With r2SCAN meta-GGA, we obtain for a (010) slab of monoclinic In<sub>3</sub>PSb<sub>2</sub> in Cm, no. 8 (20.1 Å film) a conduction band minimum below the vacuum level of 4.19 eV.

Calculations on tetragonal strontium hafnate with HSE06 hybrid DFT yield an a of 5.746 Å and a lattice parameter c of 8.289 Å.

Calculations on the (100) surface of Cu3SbTe4 in I-42m (15.1 Å film) with DFT-LDA yield an electronic density of states near the Fermi level (within about 0.2 eV) of 0.552 states/eV per atom.

With MACE-MPA-0 (machine-learned potential), we obtain for Ga6P5Sb in Cm a modulus of rigidity (Hill average) of 29.52 GPa, an E<sub>Hill</sub> of 77.35 GPa, a VRH Poisson's ratio of 0.310, a hardness (Vickers, empirical estimate) of 4.457 GPa, a polycrystalline longitudinal sound velocity of 4.947 km/s and a polycrystalline shear wave velocity of 2.595 km/s.